* GaAlNSb (space group R3m, no. 160): DFT-PBEsol (remark: doubtful: the k-mesh, or the interpolation on it, may be too coarse) density of states within about 0.2 eV of the Fermi level 0.228 states/eV per atom, mean Fermi velocity 9.658 10⁵ m/s
* Sc2FeBiO6 (space group R3): DFT-PBE (remark: doubtful) mean electron mass 4.12 m_e
* HfZrN2 (space group P4mm, no. 99): DFT-PBE density of states within about 0.4 eV of the Fermi level 0.300 states/eV per atom
* Al4SbP3 (space group P-43m, no. 215), uniaxially strained by +2% along [001]: HSE06@PBE theoretical band gap 1.18 eV